DFT results

## SiHI2 adsorbed on Si-terminated MnP-type RhSi(011) (axes b < a < c) precovered with 12.6 Si per nm², 1.58 nm² cell
RPBE//rev-vdW-DF2 results
remark: the same calculation in rev-vdW-DF2 missed its lab check on clean surfaces; the search may have missed a lower arrangement of the layer
reaction energy to form it from the gases HI, SiH4 and H2: -1.45 eV

## cyclo[CCHCHCHCH] adsorbed on Mo/N-terminated β-Mo2N(001)
rev-vdW-DF2 results
remark: this method missed its lab check
formation energy relative to CH4(g) and H2(g): 4.13 eV

## dmap adsorbed on Al/Ni-terminated NiAl(110) precovered with 2.4 dmap per nm², 1.64 nm² cell, dmap: 1-dimethylamino-2-propoxide
rev-vdW-DF2 results
remark: this method missed its lab check on clean surfaces; the layer rearranges into a higher form than its reference, and a lower one may exist; the layer has a lower arrangement that the search missed
formation energy w.r.t. CH4(g) + H2O(g) + NH3(g) + H2(g): 4.17 eV

## oxygen vacancy near the Al2O3/Si(001) interface, 0.5 Å into the amorphous Al2O3 from interface 2, the lower (001) face of Si against Al2O3, at a site bonded to 1 Al + 1 Si, Fermi level at the VBM of Si, against O2 molecules
r2SCAN meta-GGA results
remark: one site in one model; not checked against measurements
E_form(q = 0): 5.01 eV

## O vacancy near the interface of amorphous Al2O3 on monolayer WSe2, a-Al2O3, distance to interface 2: 3.8 Å, site coordination: 3 Al, EF = E_VBM(ML WSe2), reference: O2 molecule
r2SCAN+rVV10 results
remark: one site in one model; a nearby site is lower; a lower state of another sort isn't counted; not checked against measurements
E_form(q = 0): 6.40 eV

## HCO adsorbed on Mo(321) precovered with 7.2 Cl per nm², 1.11 nm² cell
optB88-vdW//rev-vdW-DF2 results
remark: the same calculation in rev-vdW-DF2 missed its lab check on clean surfaces
reaction energy to form it from the gases CH4, H2O and H2: 0.79 eV
change in adsorption energy relative to the clean surface (positive = weaker binding): 0.64 eV

## near-interface Si vacancy in SiO2/Si0.75Ge0.25(110) with the Si0.75Ge0.25 strained to match Si, 8.7 Å into the Si0.75Ge0.25 from interface 1, at a site bonded to 4 Si, Fermi level at the VBM of Si0.75Ge0.25, against Si
HSE06 hybrid DFT results
remark: one site in one model; a nearby site is lower; a lower state of another sort isn't counted; not checked against measurements
E_form(q = +2): 4.56 eV
E_form(q = 0): 3.96 eV
E_form(q = -1): 4.48 eV
E_form(q = -2): 5.06 eV

## SiH2I on the Si-terminated (110) surface of Mo3Si precovered with 5.9 I/nm², cell cross-section 1.35 nm^2
optB88-vdW//rev-vdW-DF2 results
remark: the same calculation in rev-vdW-DF2 missed its lab check on clean surfaces
reaction energy to form it from the gases SiH4, HI and H2: -0.33 eV